First-principles data

Formula; Space group; Functional; Result
monoclinic C3H11Br3InNSi; P21/c, No. 14; r2SCAN+rVV10; "2p-projected electron count per N site in the occupied bands 4.3; occupied N 2p band centre relative to the VBM -4.83 eV; 1s-projected electron count per H site in the occupied bands 0.7; occupied H 1s band centre relative to the VBM -5.27 eV; 5s-projected electron count per In site in the occupied bands 0.9; occupied In 5s band centre relative to the VBM -5.59 eV"
Pd5AuIn6; Cmmm; r2SCAN meta-GGA; "4d-projected electron count per Pd site in the occupied bands 9.4; palladium 4d band centre (filled states only, Fermi level at zero) -3.32 eV; 5d-projected electron count per Au site in the occupied bands 9.6; gold 5d band centre (filled states only, Fermi level at zero) -5.37 eV; 5s-projected electron count per In site in the occupied bands 1.0; indium 5s band centre (filled states only, Fermi level at zero) -6.72 eV"
tetragonal LaNiPdSb2; P4/nmm, No. 129; r2SCAN meta-GGA; "4d-projected electron count per Pd site in the occupied bands 9.4; palladium 4d band centre (filled states only, Fermi level at zero) -3.21 eV; 5s-projected electron count per Sb site in the occupied bands 1.6; antimony 5s band centre (filled states only, Fermi level at zero) -9.97 eV; 5p-projected electron count per Sb site in the occupied bands 3.5; antimony 5p band centre (filled states only, Fermi level at zero) -3.63 eV"
orthorhombic AgCaZn10; Pmmm, No. 47; r2SCAN meta-GGA; "4d-projected electron count per Ag site in the occupied bands 9.9; silver 4d band centre (filled states only, Fermi level at zero) -4.78 eV; 3d-projected electron count per Zn site in the occupied bands 10; zinc 3d band centre (filled states only, Fermi level at zero) -7.88 eV"
monoclinic Ba2GeO4; P21/c, No. 14; r2SCAN meta-GGA; "2p-projected electron count per O site in the occupied bands 5.2; occupied O 2p band centre relative to the VBM -1.36 eV"
tetragonal ordered RhIn0.5Ga0.5; P4/mmm, No. 123; r2SCAN meta-GGA; "4s-projected electron count per Ga site in the occupied bands 1.0; gallium 4s band centre (filled states only, Fermi level at zero) -7.79 eV; 4p-projected electron count per Ga site in the occupied bands 2.0; gallium 4p band centre (filled states only, Fermi level at zero) -4.38 eV"
tetragonal KLiMnSe2; I-4m2, No. 119; r2SCAN meta-GGA; "3p-projected electron count per K site in the occupied bands 6.0; occupied K 3p band centre relative to the VBM -14.01 eV; 3d-projected electron count per Mn site in the occupied bands 5.4; occupied Mn 3d band centre relative to the VBM -2.57 eV; 4p-projected electron count per Se site in the occupied bands 5.2; occupied Se 4p band centre relative to the VBM -2.19 eV"
Heusler Cu2InTi; -; r2SCAN meta-GGA; "3d-projected electron count per Cu site in the occupied bands 9.7; copper 3d band centre (filled states only, Fermi level at zero) -3.79 eV; 3d-projected electron count per Ti site in the occupied bands 3.0; titanium 3d band centre (filled states only, Fermi level at zero) -2.08 eV; 5s-projected electron count per In site in the occupied bands 1.2; indium 5s band centre (filled states only, Fermi level at zero) -7.09 eV"
tetragonal Bi2Pd4Sr; P42/mnm, No. 136; r2SCAN meta-GGA; "4d-projected electron count per Pd site in the occupied bands 9.4; palladium 4d band centre (filled states only, Fermi level at zero) -2.71 eV; 6s-projected electron count per Bi site in the occupied bands 1.7; bismuth 6s band centre (filled states only, Fermi level at zero) -11.39 eV; 6p-projected electron count per Bi site in the occupied bands 3.6; bismuth 6p band centre (filled states only, Fermi level at zero) -3.19 eV"
orthorhombic AgBaBr5Cs2; Cmc21, No. 36; r2SCAN+rVV10; "4p-projected electron count per Br site in the occupied bands 5.7; occupied Br 4p band centre relative to the VBM -1.68 eV"
monoclinic Hf3Mn2S8; C2/m, No. 12; r2SCAN meta-GGA; "3d-projected electron count per Mn site in the occupied bands 5.3; occupied Mn 3d band centre relative to the VBM -3.01 eV; 5d-projected electron count per Hf site in the occupied bands 2.6; 3p-projected electron count per S site in the occupied bands 4.8; occupied S 3p band centre relative to the VBM -3.11 eV"
C5H8F4N2O; C2/c; r2SCAN+rVV10; "2p-projected electron count per N site in the occupied bands 2.7; occupied N 2p band centre relative to the VBM -5.51 eV; 2p-projected electron count per F site in the occupied bands 5.1; occupied F 2p band centre relative to the VBM -5.21 eV"
TeOF2; Pca21; r2SCAN+rVV10; "5s-projected electron count per Te site in the occupied bands 1.5; occupied Te 5s band centre relative to the VBM -7.74 eV; 5p-projected electron count per Te site in the occupied bands 1.7; occupied Te 5p band centre relative to the VBM -4.45 eV; 2p-projected electron count per O site in the occupied bands 5.0; occupied O 2p band centre relative to the VBM -2.49 eV"
orthorhombic HgLiO8Pu2; Cmmm, No. 65; r2SCAN+U; "2p-projected electron count per O site in the occupied bands 4.5; occupied O 2p band centre relative to the VBM -2.71 eV"
Ba2CaCu3O6; P4/mmm; r2SCAN+U; "5p-projected electron count per Ba site in the occupied bands 5.9; barium 5p band centre (filled states only, Fermi level at zero) -11.01 eV; 3d-projected electron count per Cu site in the occupied bands 9.3; copper 3d band centre (filled states only, Fermi level at zero) -3.41 eV; 2p-projected electron count per O site in the occupied bands 5.2; oxygen 2p band centre (filled states only, Fermi level at zero) -2.25 eV"
monoclinic H7K3Si; C2/m, No. 12; r2SCAN meta-GGA; "3p-projected electron count per K site in the occupied bands 6.0; occupied K 3p band centre relative to the VBM -13.90 eV; 3p-projected electron count per Si site in the occupied bands 2.7; occupied Si 3p band centre relative to the VBM -4.09 eV; 1s-projected electron count per H site in the occupied bands 1.3; occupied H 1s band centre relative to the VBM -2.39 eV"
Ag6Zn6Bi; Immm; r2SCAN meta-GGA; "4d-projected electron count per Ag site in the occupied bands 9.9; silver 4d band centre (filled states only, Fermi level at zero) -5.13 eV; 3d-projected electron count per Zn site in the occupied bands 10; zinc 3d band centre (filled states only, Fermi level at zero) -7.81 eV; 6s-projected electron count per Bi site in the occupied bands 2.0; bismuth 6s band centre (filled states only, Fermi level at zero) -11.08 eV"
triclinic C16H10O4; P-1, No. 2; r2SCAN+rVV10; "2p-projected electron count per C site in the occupied bands 2.6; occupied C 2p band centre relative to the VBM -5.82 eV; 1s-projected electron count per H site in the occupied bands 0.7; occupied H 1s band centre relative to the VBM -6.63 eV; 2p-projected electron count per O site in the occupied bands 4.3; occupied O 2p band centre relative to the VBM -5.88 eV"
MgIr3B2; P6/mmm; r2SCAN meta-GGA; "5d-projected electron count per Ir site in the occupied bands 7.9; iridium 5d band centre (filled states only, Fermi level at zero) -3.67 eV; 2p-projected electron count per B site in the occupied bands 2.6; boron 2p band centre (filled states only, Fermi level at zero) -5.39 eV"
tetragonal BiO4Pa; I41/amd, No. 141; r2SCAN meta-GGA; "6s-projected electron count per Bi site in the occupied bands 1.9; occupied Bi 6s band centre relative to the VBM -7.98 eV; 6p-projected electron count per Bi site in the occupied bands 1.2; occupied Bi 6p band centre relative to the VBM -4.42 eV; 6d-projected electron count per Pa site in the occupied bands 1.5; occupied Pa 6d band centre relative to the VBM -4.06 eV"
Ba2Zn3Bi4; Cmce; r2SCAN+rVV10; "6p-projected electron count per Bi site in the occupied bands 4.3; bismuth 6p band centre (filled states only, Fermi level at zero) -2.14 eV"
tetragonal CaRh2Y; P4/mmm, No. 123; r2SCAN meta-GGA; "4d-projected electron count per Y site in the occupied bands 2.0; yttrium 4d band centre (filled states only, Fermi level at zero) -2.33 eV; 4d-projected electron count per Rh site in the occupied bands 8.7; rhodium 4d band centre (filled states only, Fermi level at zero) -1.93 eV"
cubic S3Tm2; Ia-3, No. 206; r2SCAN meta-GGA; "5d-projected electron count per Tm site in the occupied bands 1.7; 3p-projected electron count per S site in the occupied bands 4.8; occupied S 3p band centre relative to the VBM -1.86 eV"
tetragonal Ag3S4Ti; I-42m, No. 121; r2SCAN meta-GGA; "4d-projected electron count per Ag site in the occupied bands 9.7; silver 4d band centre (filled states only, Fermi level at zero) -3.32 eV; 3d-projected electron count per Ti site in the occupied bands 2.6; titanium 3d band centre (filled states only, Fermi level at zero) -2.24 eV; 3p-projected electron count per S site in the occupied bands 4.8; sulfur 3p band centre (filled states only, Fermi level at zero) -2.74 eV"